1. LuCu₂GaS₄ [#82]: SCAN (remark: doubtful: it includes the strain energy of another functional's geometry) formation enthalpy -1.01 eV/atom